F/Si(100)-(2×1) (two F per dimer, one on each atom), one impact of a neutral 5 eV H atom, normal incidence, aimed 0.1 Å from the highest Si atom, on a line passing 0.59 Å from an F 1.5 Å above the top and 0.10 Å from an Si at the top, slab at 0 K by r2SCAN molecular dynamics (remark: not checked against measurements; one trajectory, not a mean) => exit angle of the reflected H (from the normal) 55 degrees, scattering angle of the reflected H (from its incident direction) 125 degrees